AlSc2Si2 [#71]; r²SCAN; 44 component of the elastic stiffness tensor in Voigt notation: 72.1 GPa; 55 component of the elastic stiffness tensor in Voigt notation: 93.7 GPa; 66 component of the elastic stiffness tensor in Voigt notation: 70.6 GPa
MgZn2Br6·6H2O [#71]; r2SCAN+rVV10; VB1–VB2 splitting: 0.00 eV
Sn5Ga2In5 [#12]; r²SCAN; average QTAIM atomic volume of In: 25.0 Å3; average QTAIM atomic volume of Ga: 21.5 Å3; average QTAIM atomic volume of Sn: 27.9 Å3
CrY3C3 [#63]; r²SCAN; shortest Cr–C bond length: 1.83 angstrom; shortest Y–C bond length: 2.46 angstrom
SrAl2Te4 [I422]; r2SCAN+rVV10; average QTAIM atomic volume of Sr: 21.6 Å3; average QTAIM atomic volume of Al: 8.0 Å3; average QTAIM atomic volume of Te: 47.6 Å3
TaV3Ga2C2 [P3m1]; r²SCAN; density of states at the Fermi level: 0.52 per eV per atom
ScHo3O6 [#148]; r2SCAN shifted to the HSE06 gap; long-wavelength refractive index: 1.91; high-frequency dielectric constant ε∞: 3.66; RI at 589 nm: 1.94; zero-frequency electronic birefringence Δn(0): 0.007; optical birefringence at 589 nm: 0.007; V-number: 46
PdIr2Y5 [#140]; r²SCAN; computed energy gap: 0.00 eV